When tetragonal (P42/nmc) Hf0.5Zr0.5O2 with Mg on 3.12% of the cation sites and compensating vacancies on 1.56% of the O sites (clamped to the polar phase's (001) plane at +1% biaxial strain, in its own lowest orientation, one quasi-random Zr16Hf15MgO63 cell) is calculated with r2SCAN meta-GGA (remark: not checked against measurements; the tetragonal cell is distorted, and is tetragonal only on average), the shortest pseudocubic lattice parameter is 5.063 Å, the intermediate axis length of the pseudocubic unit cell is 5.100 Å and the longest pseudocubic axis is 5.310 Å.

We ran r2SCAN ΔSCF on r2SCAN+rVV10 geometries on an F atom (in F3Si; bonded to Si; one of 3 alike) of reacted SiF4 (split into F3Si (on N) and F (on Si)) on amorphous Si3N4 with NH2 and NH surface densities of 4.3 and 4.3 nm⁻², respectively (coverage 0.86 × 10¹⁴ cm⁻²) (remark: not checked against measurements; one small patch, and a learned potential made the glass; the surface is metastable, as it has a lower form; other products may be lower) and found that its EB(F 1s) − EB(F 1s, F bonded to Si in SiF4 gas) is -3.36 eV, its initial-state contribution to the fluorine 1s chemical shift from fluorine bonded to silicon in SiF4 vapour is -1.77 eV and its final-state contribution to the F 1s core-level shift relative to F bonded to Si in gas-phase SiF4 is -1.59 eV.

We ran DD-PBE0 on HSE06 geometries on Cl on C's site next to a vacancy of Si in 4H-SiC [P63mc] (4H polytype, charge +1, spin 1, on the hexagonal site of Si and the quasi-cubic site of C, about Cs symmetry, nucleus: C with 3 Si at 1.82 to 1.83 Å, 3.33 Å from the atom with the most spin) and found that its ¹³C Fermi contact term a is 51.8 MHz, its dipolar ¹³C hyperfine coupling constant T (A∥ = a_iso + 2T) is 19.0 MHz and its ∫(ρ↑ − ρ↓) dV over the atom's Voronoi cell is 0.438 electrons.

We ran DFT-LDA on an anatase cell of 8 TiO2 units with gallium replacing 2 of the titanium atoms and 2 H in the interstices (stress-free P21 structure, lowest-energy arrangement identified, parent anatase axes, a ≤ b) (remark: the same calculation in PBEsol on the r2SCAN+rVV10 structure missed its lab check) and found that its ion-clamped dielectric constant in the a direction is 6.23, its high-frequency relative permittivity ε∞ in the b direction is 6.23 and its high-frequency dielectric constant along c is 5.26.

When the reaction Cl* + H* → HCl(g) (recombinative desorption) at neighbouring atoms of two dimers in one row (Si-Cl and Si-H) on otherwise H-terminated Si(001)-(2×1) with one As atom as the dimer partner of the first atom (hydrogen-free arsenic atom, 2.36 nm² lateral cell) is calculated with HSE06-D3(BJ)//r2SCAN+rVV10 (remark: not checked against measurements), the E_rxn to fully separated products is 3.20 eV.

We ran DFT-LDA on rutile TiO2 with 2 P for Ti and 2 N for O in 8 formula units (lowest arrangement found, stress-free, space group C2, the ideal rutile cell's axes a ≤ b, single domain at 0 K and fixed strain) (remark: the same calculation in r2SCAN+rVV10 missed its lab check; the rutile cell is partly reconstructed; the cell is polar, so this may be a frozen ferroelectric's response; undoped rutile TiO2 comes out much too soft) and found that its mean static relative permittivity is 35.2, its static dielectric tensor component εaa is 26.8, its static permittivity in the b direction is 26.8 and its c-axis static dielectric constant is 52.1.

We ran DD-PBE0 on r2SCAN+rVV10 geometries on rutile TiO2 with 1 Sc for Ti and 1 Sb for Ti in 8 formula units (lowest arrangement found, stress-free, space group C2/m) (remark: not checked against measurements) and found that its theoretical energy gap is 3.44 eV.

When amorphous W50Si20N30 with one tungsten atom removed (mean across local environments, one per site) is calculated with r2SCAN meta-GGA (remark: not checked against measurements; a learned potential made the glass; sites were chosen for an easy hop of the host's atom), the vacancy hopping barrier through exchange with a neighbouring W atom is 1.21 eV.

We ran ωB97M-V/SMD//B3LYP-D4 with no outer waters on the Hf(H3SiO4)(OH)5²⁻ ion in water solution (octahedral, singlet, ligand bound by 1 O, protonated at O ×3; ligand, in any protonation state: silicate) and found that its intrinsic atomic orbital partial charge on hafnium is 1.64 e, its IAO charge on the H3SiO4 ligand is -0.83 e, its IAO charge per coordinated OH group (avg.) is -0.56 e and its maximum hydrogen IAO charge is 0.415 e.

When oxygen vacancy with incorporated fluorine near the interface between amorphous Al2O3 and the amorphous SiO2 beneath it (0.6 Å from interface 1 on the amorphous Al2O3 side) is calculated with HSE06 hybrid DFT (remark: one site in one model; includes a wider rearrangement of the stack; an unsure charge correction; not checked against measurements), the F dissociation energy to interstitial F 4.7 Å into a-SiO2, EF at mid-gap of a-Al2O3 is 4.60 eV.

We ran r2SCAN meta-GGA on an O atom (bonded to 2 Ga at 1.76 to 1.79 Å) in a-InGaZnO4 (low density, 5.24 g/cc) (quenched structure 3, no defects) (remark: such values missed their lab check; a learned potential made the glass) and found that its electric quadrupole coupling constant C_Q of the O-17 nucleus is -5.42 MHz and its EFG asymmetry parameter η is 0.64.

When the gas-phase dissociation GaMe3(C2H4) → GaMe2(C2H4) + CH3 is calculated with B2GP-PLYP-D3(BJ)//ωB97X-D3(BJ) (remark: not checked against measurements), the bond dissociation energy at 0 K is 2.69 eV.

When the dissociation step *SiH(CH3)3 → *SiH(CH3)2 + *CH3 on Si/Ru(0001) with 11.8 Si atoms per nm² already on the surface (cell cross-section 1.02 nm^2) is calculated with r2SCAN+rVV10//rev-vdW-DF2 (remark: the same calculation in rev-vdW-DF2 missed its lab check on clean surfaces' barriers; the barrier may be too high, as the path starts above the reactants' lowest state; counts from the reactant's rearranged layer; the top may be too high, as its layer is in a higher form than the reactant's; the clean surface's value is doubtful; it binds differently on the clean surface), the change in apparent activation energy relative to the clean surface, both measured from the gas phase is 0.82 eV.

We ran B3LYP-D4/C-PCM on the first transition state in the aqueous cleavage of the Ge-H bond of Ge(SiH3)(OH)2-H (a cluster model of SiGe) by F⁻ (3 further explicit waters, etchant at 1 mol/L, associative path; at this point: Ge-F forms) and found that its distance between the central Ge and the leaving H is 1.536 Å, its absolute value of the imaginary frequency is 44 1/cm, its forming Ge–F bond distance is 2.539 Å and its angle between the incoming and leaving groups at the reaction center is 82 deg.

We ran DD-r2SCAN on the Mn_{La} defect in hexagonal La2O3 [P-3m1] (total magnetic moment 3 μB for q = +1 and 4 μB for q = 0, metastable configuration at q = +1) (remark: one charge is never the lowest (negative U); may be a broken-symmetry spin state; such values missed their lab check) and found that its FWHM at 0 K of the luminescence from electron capture by a centre of charge +1 is 0.47 eV.

We ran LAK + defect scattering theory on the O_{i} defect in cubic Al1 Nb3 [Pm-3n] (remark: not checked against measurements; the lattice has imaginary phonons in one or more functionals; may not be converged with the cell's size; may depend on the cell's size) and found that its dilute-limit defect resistivity per at.% is 59.4 μΩ cm per at.%.

We ran r2SCAN-D4//ωB97X-D3(BJ) on the appearance of Cl⁺ from gaseous MoOCl(OH) under electron impact (co-products: MoO(OH) + 2 e⁻) (remark: not checked against measurements) and found that its thermochemical threshold Eth(0 K) is 17.39 eV.

When the capture of a free electron by vapor-phase BH2(SiH3) with dissociation to BH2⁻ + SiH3 is calculated with B2GP-PLYP-D3(BJ)//ωB97X-D3(BJ) (remark: not checked against measurements; a ground state's spin is unsure), the thermochemical threshold Eth(0 K) is 3.42 eV.

When P on N's site at the prismatic stacking fault on (11-20) in GaN [P63mc] (with a shift of 1/2[1-101], charge 0) is calculated with r2SCAN meta-GGA (remark: not checked against measurements), the segregation energy at the site closest to the fault plane (negative = bound) is -0.226 eV.

When the Cu_{Sn} defect in rutile SnO2 is calculated with HSE06 hybrid DFT, the r_min(Cu–O), charge state q = -2 is 2.03 Å and the off-center displacement of Cu (charge state -2) is 0.00 Å.

When rhombohedral Ni3 S2 [R32] (relaxed using the r2SCAN functional) is calculated with LAK, the average Fermi velocity is 3.70 ×10⁵ m/s.

When an In atom (bonded to 5 O and 1 H; to 6 O without the defect; 2.07 Å from the defect) at interstitial H (charge -1; as H on metal; nearest metals Zn at 1.7 Å, Zn at 1.8 Å, In at 2.1 Å, In at 3.1 Å and In at 3.3 Å) in amorphous phase of In-Ga-Zn-O with 2:1:1 cation stoichiometry is calculated with HSE06 on r2SCAN geometries (remark: such values missed their lab check, which had only other elements; a learned potential made the glass; usually not the lowest form at this charge), the ¹¹⁵In quadrupolar coupling constant C_Q is -179 MHz.

When subsurface interstitial F under the W(110) surface (1.8 F atoms/nm², most stable site up to 2.15 Å deep) is calculated with rev-vdW-DF2, the maximum displacement of the host atoms is 0.64 Å and the host-lattice strain energy is 3.01 eV.

When a rutile cell of 8 TiO2 formula units with 2 Ti replaced with Ga and 1 O atom removed (coherent epitaxial (101) film on IrO2, most stable of the arrangements tested, P1 structure, in the ideal rutile frame) is calculated with DFT (PBEsol) (remark: not checked against measurements; for one orientation of the dopants), the cell parameter a is 4.629 Å, the b-axis length is 4.475 Å, the c lattice parameter is 2.982 Å, the cell volume divided by the number of formula units is 30.86 Å^3 and the greatest deviation of any interaxial angle from 90° is 1.8 deg.